When the reaction O-[C5H13O2Si]* + HfCp2Me2 → O-Hf(C5H5)2Me* + [C5H13O2Si]Me (HfCp2Me2 = bis(cyclopentadienyl)dimethylhafnium) at a full inhibitor layer of trimethoxy(propyl)silane (bound by Si(nPr)(OMe)3 + H* → SiC5H13O2* + CH4O; 2.8 per nm²) on amorphous SiO2 with 4.1 OH/nm² (supercell area 1.45 nm², p_gas = 10 Pa) is calculated with transition-state theory on ωB97M-V//r2SCAN+rVV10 (remark: not checked against measurements; from a constrained structure, not a true saddle; one patch of a glass that a learned potential made; the slab has a lower form; with estimated vibrations), the activation energy for reaction out of the adsorbed state from the Arrhenius equation at 250 °C is 3.02 eV, the log k (base 10, k in s⁻¹) for the surface reaction from the adsorbed state at 250 °C is -17.1 and the log10 of the probability of reaction per gas-surface collision at 250 °C is -29.2.

We ran r2SCAN+rVV10 on Cl-substituted AlN(0001) (6.0 NH2 replaced per nm², top Al initially 75% NH2-capped and 25% NH3-capped) (1.00 nm² supercell) (remark: a rebuilt layer, which a real surface needn't reach; the polar slab has an unscreened field) and found that its Bader charge before modification (mean), lifted surface Al bonded to 1 added Cl is 2.50 e and its Bader charge after modification (mean), lifted surface Al bonded to 1 added Cl is 2.50 e.

We ran PW6B95-D3(BJ)//ωB97X-D3(BJ) on the product complex of the gas-phase ligand exchange Rh(hfac)(CO)2 + AlH3 → RhH(CO)2 + AlH2(hfac) (singlet; hfac: hexafluoroacetylacetonate) (remark: not checked against measurements) and found that its relative enthalpy ΔH at 298 K (isolated reactants taken as zero) is -263.4 kJ/mol.

When SiF4* dissociation to SiF3* + F* over Si-precovered, Si-terminated tetragonal MoSi2(112) (7.3 adatoms/nm²) (supercell area of 1.24 nm²) is calculated with rev-vdW-DF2 (remark: this method missed its lab check on clean surfaces' barriers; the search may have missed a lower arrangement of the layer), the forward activation barrier from the adsorbed reactant is 0.61 eV, the TS energy vs. gas-phase reactant is 0.34 eV and the difference in gas-referenced transition-state energy between the covered and clean surfaces (covered − clean) is -0.27 eV.

When gaseous SeEt2⁻ (doublet, in loosely held pieces, anion of: diethylselenium) is calculated with ωB97X-D3(BJ) (remark: the ion is at best metastable), the d_min(Se–C) is 1.965 angstrom.

When the reaction [C5H7O2]* + Ru(cymene)(chd) → [C5H7O2]Ru(cymene)* + chd (Ru(cymene)(chd) = (1,3-cyclohexadiene)(p-cymene)ruthenium) at a full inhibitor layer of acetylacetone (enol) (bound by Hacac → C5H7O2* + ½ H2; 2.5 per nm²), less one molecule per cell, on bare Ru(0001) surface (supercell area 1.57 nm², p_gas = 10 Pa) is calculated with transition-state theory on optB88-vdW//r2SCAN+rVV10 (remark: not checked against measurements; a spectator ligand has slipped on or left its metal; from a constrained structure, not a true saddle; other bonds change too; the true top may be higher; with estimated vibrations), the log10 of the net turnover frequency in s⁻¹ at 150 °C, neglecting competing reactions is -2.9, the log10 of the net turnover frequency in s⁻¹ at 250 °C, neglecting competing reactions is -2.9 and the log10 of the net turnover frequency in s⁻¹ at 350 °C, neglecting competing reactions is -2.9.

We ran ωB97M-V/SMD//B3LYP-D4 on H3PO4-assisted hydrolysis of the Si–N bond in the SiCN cluster model Si(CH3)(OH)2-NHSiH3 in aqueous solution (3 extra explicit H2O, [etchant] = 1 M, associative pathway) (remark: this method missed its lab check) and found that its Gibbs free energy of the reactant complex relative to the separated reactants at 25 °C is 16.5 kJ/mol, its first transition-state free energy referenced to the reactants at infinite separation (silicon–oxygen bond formation, 25 °C) is 44.4 kJ/mol, its G_rel of the intermediate (adduct, 25 °C, separated reactants as reference) is 35.5 kJ/mol, its ΔG(TS2, Si–N cleavage + H transfer) vs. separated reactants at 25 °C is 36.4 kJ/mol and its G_rel of the product complex (25 °C, reference: infinitely separated reactants) is -17.5 kJ/mol.

We ran B3LYP-D4/C-PCM on the cleavage of the Si–O bond by H2O2 (O–O bond retained) in water for the Si(OH)F2-OSiH3 cluster model of SiO2 (3 extra explicit H2O, [etchant] = 1 M, associative pathway) (remark: this method missed its lab check) and found that its rise in G at 25 °C evaluated between the same two points as the ωB97M-V barrier is 68.4 kJ/mol.

We ran HSE06 on r2SCAN geometries on a Zn atom (neighbours O at 1.93, 1.94 and 1.99 Å; H at 1.72 Å; nearest metal Zn at 2.88 Å; 1.72 Å from the defect) at an O vacancy holding two H (charge 0; as two H on metals; the missing O was bonded to 2 In and 2 Zn; nearest metals Zn at 2.1 Å, In at 2.2 Å, Zn at 2.6 Å, In at 3.2 Å and Ga at 3.4 Å) in a-InGaZnO4 at a low density of 5.24 g/cm³ (remark: such values missed their lab check; a learned potential made the glass; includes a lasting rearrangement of the glass) and found that its QCC C_Q for Zn-67 is 16.5 MHz and its quadrupolar asymmetry parameter ηQ is 0.85.

When titanium-doped Hf0.5Zr0.5O2, monoclinic P21/c polymorph, 6.25% cation-site doping (Hf15Zr15Ti2O64 SQS supercell, one configuration, matched to the polar phase's (111) plane at -1% biaxial strain, own lowest-energy orientation) is calculated with HSE06 on r2SCAN+rVV10 geometries (remark: not checked against measurements; the monoclinic phase is strongly distorted), the highest occupied level relative to that of the polar Pca2_1 film, aligned at the anions is -0.17 eV and the conduction band edge relative to that of the polar Pca21 film, with levels aligned at the anions is 0.13 eV.

When the gas-phase dissociative electron attachment e⁻ + TaCl2(OMe) → TaCl(OMe) + Cl⁻ is calculated with B2GP-PLYP-D3(BJ)//ωB97X-D3(BJ) (remark: not checked against measurements; a ground state's spin is unsure), the thermochemical threshold Eth(0 K) is 1.25 eV.

When the Mo interstitial in cubic CoSi2 (cobalt disilicide) in Fm-3m, No. 225 is calculated with RPBE on r2SCAN geometries (remark: not checked against measurements), the solution energy of Mo relative to bulk Mo is 0.22 eV.

We ran rev-vdW-DF2 on the dissociation step *CH3N(C)CH2CH2N(CH)CH3 → *CH3N(C)CH2CH2NCH3 + *CH on the (110) facet of NiAl terminated by both Al and Ni (remark: not checked against measurements) and found that its ΔrE for separately adsorbed species is -0.08 eV.

When W on Si's site in 4H-SiC in P63mc (on the quasi-cubic site of Si, net spin 1 μB at charge +1 and 2 μB at charge 0) is calculated with HSE06 + one-dimensional multiphonon theory (remark: other routes probably dominate; such values missed their lab check badly, and real capture can be far faster), the direct non-radiative multiphonon capture cross-section for electrons at room temperature, defect initially in charge state +1 is 3.8e-20 cm², the direct non-radiative multiphonon capture cross-section for electrons at 150 K, defect initially in charge state +1 is 4.1e-20 cm², the direct non-radiative multiphonon capture cross-section for electrons at 450 K, defect initially in charge state +1 is 6.3e-20 cm², the Cn (300 K, direct multiphonon capture, defect charge q = +1 before capture) is 7.4e-13 cm³/s and the local Arrhenius activation energy of the electron-capture cross-section σn at about 300 K, trap charge +1 before capture is 0.02 eV.

We ran r2SCAN+rVV10 on the ligand transfer F* + BCl3 → Cl* + BFCl2, which hands Cl to a top Hf atom (originally bonded to 5 F and 3 O; already with 1 Cl in place of as many F) on F-terminated m-HfO2(-111) (18.3 F nm⁻²) (1.31 nm² supercell) (remark: a surface atom is also pulled from its site; the starting surface has a lower form; the surface is metastable, as it has a lower form) and found that its product-state length of the new Cl-Hf bond is 2.29 angstrom.

When an isolated Na⁰–I⁰ atom pair (Φ = V/VC, with VC the bare-nucleus Coulomb repulsion, lowest electronic state found) is calculated with scalar-relativistic r2SCAN (remark: not checked against measurements), the Coulomb screening function at an internuclear distance of 0.5 Å is 0.0669, the Coulomb screening function at an internuclear distance of 0.6 Å is 0.0469, the Coulomb screening function at an internuclear distance of 0.7 Å is 0.0341, the Coulomb screening function at an internuclear distance of 0.8 Å is 0.0243, the Coulomb screening function at an internuclear distance of 0.9 Å is 0.0170 and the Coulomb screening function at an internuclear distance of 1 Å is 0.0120.

When MoCl5 adsorbed on a full inhibitor layer of butylphosphonic acid (bound by BuPO3H2 → PC4H10O3* + ½ H2; 5.6 per nm²) on TiN (100), bare (surface cell area 1.78 nm²) is calculated with optB88-vdW//r2SCAN+rVV10 (remark: not checked against measurements; the adsorbed precursor is ionized, so this holds only at about one per cell), the molecular adsorption energy (negative if bound) is -1.21 eV.

When the TaF5 adsorbate on an ε-TaN(10-11) slab with N termination is calculated with r2SCAN+rVV10//rev-vdW-DF2 (remark: the same calculation in rev-vdW-DF2 missed its lab check; some starts fell apart, so it may be short-lived), the adsorption energy, with more negative values meaning stronger binding is -3.92 eV and the ΔEf (vs. Ta(s), HF(g), H2(g)) is -9.54 eV.

When the reaction O-H* + Mo(NtBu)2(NMe2)2 → O-Mo(NtBu)2(NMe2)* + HNMe2 (first ligand exchange) on hydroxylated α-Al2O3(0001) surface (15.3 bridging OH nm⁻²) (1.37 nm² supercell) is calculated with transition-state theory on HSE06-D3(BJ)//r2SCAN+rVV10 (remark: r2SCAN+rVV10 missed its lab check on barriers), the log10 of the rate constant in s⁻¹ from the adsorbed state at 100 °C is 1.7, the log10 of the rate constant in s⁻¹ from the adsorbed state at 200 °C is 3.8, the log10 of the rate constant in s⁻¹ from the adsorbed state at 300 °C is 5.1 and the log10 of the rate constant in s⁻¹ from the adsorbed state at 400 °C is 6.0.

We ran r2SCAN+rVV10 on HfCp(NMe2)3 adsorbed on bare Ge(100), with buckled dimers (p(2×2)) (coverage 0.78 per nm², intact) (remark: this method missed its lab check; partly dissociated, with a bond stretched by over 18%) and found that its Ead (negative values indicate attraction to the surface) is -1.95 eV.

We ran harmonic transition-state theory on RPBE//rev-vdW-DF2 on the reaction Mo(CH2CHCH2)Cp(CO)2* → MoCp(CO)2* + CH2CHCH2* on Mo(110) precovered with 1.7 CH2CHCH2 per nm² (supercell area of 1.75 nm²) (remark: may be too fast, as any rise to the separated fragments isn't counted) and found that its log10(reaction probability per collision from the gas) at 300 °C, site blocking by the layer ignored is 0.0.

We ran r2SCAN on Ir in Fm-3m (in uniaxial strain normal to (111), lateral lattice held) (remark: past the first instability in r2SCAN) and found that its bond length d of the most stretched Ir–Ir pair at a tensile strain of 9% is 2.883 angstrom, its bond length d of the most stretched Ir–Ir pair at a tensile strain of 12% is 2.939 angstrom, its bond length d of the most stretched Ir–Ir pair at a tensile strain of 15% is 2.996 angstrom, its bond length d of the most stretched Ir–Ir pair at a tensile strain of 18% is 3.053 angstrom, its bond length d of the most stretched Ir–Ir pair at a tensile strain of 21% is 3.110 angstrom and its bond length d of the most stretched Ir–Ir pair at a tensile strain of 24% is 3.168 angstrom.

We ran ωB97M-V//ωB97X-D3(BJ) on the gas-phase dissociation RuI2(CO)2⁺ → RuI(CO)2 + I⁺ (remark: not checked against measurements; includes a large, rough spin-orbit shift) and found that its D(0 K) is 3.67 eV.

When perovskite CaTiO3 with 2 N substituting for O and 1 O vacancy per 8 formula units (lowest-energy configuration found, zero stress, space group P1, pseudocubic axes a ≤ b ≤ c, single-domain response at 0 K and constant strain) is calculated with r2SCAN+rVV10 with PBEsol's Born charges and ε∞ (remark: this method missed its lab check; the cell is polar, so this may be a frozen ferroelectric's response; r2SCAN+rVV10 overestimates undoped CaTiO3's permittivity), the min. principal dielectric constant (static) is 95.1, the middle eigenvalue of ε_static is 113 and the max. principal static k-value is 208.

When a surface Zn atom (bonded to 3 O, and to N of the adsorbate; 1.6 Å below the adsorbate-free surface's top heavy atom) beside intact adsorbed aniline on hydroxylated wurtzite ZnO(0001), with 5.6 bridging OH per nm² (coverage 0.92 per nm²) is calculated with HSE06 ΔSCF on r2SCAN+rVV10 geometries (remark: the slab has an unscreened polarization field; the slab's own field lowers the top's lines by roughly 0.2 eV against the substrate's; its calibration, in a metal, may not carry over; a bond of the surface opens), the Zn 2p3/2 core-electron binding energy (CEBE) from the adsorbate-free substrate's vacuum level on a scale anchored to one measured line is 1024.28 eV.

When an isolated Co⁰–Os⁰ atom pair (lowest-energy state found, μ > 0 for Os(δ+) polarity) is calculated with scalar-relativistic r2SCAN, the dipole moment μ at an interatomic distance of 1.4 Å is -0.14 D, the dipole moment μ at an interatomic distance of 1.5 Å is 0.65 D, the dipole moment μ at an interatomic distance of 1.6 Å is 0.32 D, the dipole moment μ at an interatomic distance of 1.8 Å is -0.39 D and the dipole moment μ at an interatomic distance of 2 Å is -1.09 D.

We ran HSE06 on r2SCAN geometries on an In atom (neighbours O at 2.05, 2.07, 2.21 and 2.46 Å; nearest metal Ga at 3.00 Å; 3.46 Å from the defect) with the most spin in its sphere at an O vacancy holding one H (charge 0; as H on metal; the missing O was bonded to 1 In and 2 Ga; nearest metals Ga at 1.9 Å, Ga at 1.9 Å, Zn at 3.0 Å, Ga at 3.1 Å and Ga at 3.2 Å) in amorphous In-Ga-Zn oxide (In:Ga:Zn = 1:2:1) (remark: a learned potential made the glass; this form is never the stable one in HSE06) and found that its atomic s spin population ρs in the PAW sphere is 0.192 electrons, its p-orbital spin population in the atom's PAW sphere is 0.083 electrons and its spin-up minus spin-down d occupation in the atom's PAW sphere is 0.001 electrons.

We ran r2SCAN-D4//ωB97X-D3(BJ) on the gas-phase ion-pair formation e⁻ + GeCl4(PMe3) → GeCl4⁻ + PMe3⁺ + e⁻ (remark: not checked against measurements) and found that its thermochemical threshold Eth(0 K) is 5.93 eV.

When the initial uptake of MoO2Cl2 after the inhibitor pyridine (100 Pa; a full layer wherever it stays) on pristine Mo(110) against AlN(0001) whose top-layer Al atoms carry NH2 (75%) or NH3 (25%) (precursor gas at 10 Pa) is calculated with transition-state theory on r2SCAN+rVV10 (no better than guessing on published processes) (remark: this method missed its lab check on sticking probabilities; first steps on ideal surfaces, not a film's selectivity; the limits are for a further step that takes 1 s or no time; this approach missed its lab check on selectivity; uptake on AlN is rough; uptake on Mo(110) is rough), the log10 uptake-rate ratio, Mo(110) over AlN, at 250 °C (lower bound) is 2.1, the log10 uptake-rate ratio, Mo(110) over AlN, at 400 °C (lower bound) is 2.9, the log10 uptake-rate ratio, Mo(110) over AlN, at 550 °C (lower bound) is 3.1, the upper limit of log10 of the uptake rate on Mo(110) over that on AlN at 250 °C is 5.4, the upper limit of log10 of the uptake rate on Mo(110) over that on AlN at 400 °C is 5.4 and the upper limit of log10 of the uptake rate on Mo(110) over that on AlN at 550 °C is 5.1.

We ran transition-state theory on r2SCAN+rVV10 on bis(ethylcyclopentadienyl)ruthenium adsorbed on a full inhibitor layer of 3-hexyne (bound by hexyne → C6H9* + ½ H2; 3.4 per nm²), less one molecule per cell, on bare Co(0001) surface (supercell area 1.47 nm², p_gas = 10 Pa) (remark: not checked against measurements; with estimated vibrations) and found that its log10 θ_mol,eq (fractional, non-reactive) at 250 °C is -7.3.

We ran HSE06 on r2SCAN+rVV10 geometries on 1L-SnTe in the SnS-type phase (in a form with no polar shift, on the polar form's lattice) (remark: not checked against measurements) and found that its total energy with respect to the polar structure is 18.29 meV per 4-atom cell.

When Al(CH3CH(CH2)CH3)2 → Al(CH3CH(CH2)CH3) + CH3CH(CH2)CH3 (all species adsorbed, RhAl(110), Al/Rh termination) is calculated with harmonic transition-state theory on RPBE//rev-vdW-DF2, the log10 of the forward rate coefficient in s⁻¹ at 200 °C is 9.2, the log10 of the forward rate coefficient in s⁻¹ at 300 °C is 9.8, the log10 of the forward rate coefficient in s⁻¹ at 400 °C is 10.2 and the common logarithm of the rate constant of the back reaction in s⁻¹ per site, at 300 °C and unit coverages is 6.9.